We ran the study of a defect (r2SCAN+rVV10, against HSE06's band edges) on Zn replacing Ga (ZnGa) in Ag2Ga2Te3Se (C2) and found that its mid-gap defect formation energy in the most favourable chemical-potential limit is 0.42 eV. We ran r2SCAN+rVV10 on Li2CaSiS4 (I-42m) and found that its volume per atom is 19 A^3/atom. When lead-tin yellow type I (P42/mbc) is calculated with r2SCAN meta-GGA, the hydrogenic donor binding energy is 34.4 meV, the orbit radius of a donor electron in the hydrogenic model is 16.3 Å and the ε_static (point-charge screening) is 12.8. We ran r2SCAN meta-GGA on Ni2Rh2Ga3Sn2 (P4/nmm) and found that its volume per atom is 15 A^3/atom. When Ag14As (C2/m) is calculated with r2SCAN meta-GGA, the shear modulus μ is 23 GPa and the elastic modulus is 64 GPa. When pyrite-type platinum diarsenide is calculated with GGA-PBEsol, the shear modulus μ is 92 GPa and the elastic modulus is 231 GPa. When Pb2NiF6 (I4/mmm) is calculated with r2SCAN+U+rVV10, the formation energy is -2.5 eV per atom. When CaLaSiO3N (Pnma) is calculated with HSE06 hybrid DFT, the net magnetization is 0.0 μB/atom.